{"formula": "dehydrated a-SiO2 surface carrying free OH groups (1.4 per nm²) alongside strained, exposed Si atoms", "case": "surface O atom (bonded to Si, and to Mo of the adsorbate; 0.2 Å below the adsorbate-free surface's top heavy atom) beside reacted MoOCl4 (inserted into a surface Si-O bond), coverage 0.69 per nm²", "xc": "r2SCAN on r2SCAN+rVV10 geometries", "remark": "one small patch, and a learned potential made the glass; the surface is metastable, as it has a lower form; other products may be lower", "Bader charge on O in the ground state [e]": -1.23, "O Bader charge (core-hole state, incl. hole charge) [e]": -0.81}